{"compound": "ZrGe2SiO8", "space_group": "Pm, #6", "method": "CHGNet 0.3.0 (machine-learned potential)", "remark": "doubtful: the cell and its end members may not have kept one structure", "ΔH_mix relative to Ge3SiO8 (P2/m) and Zr3SiO8 (P2/m) [meV/atom]": 20.75}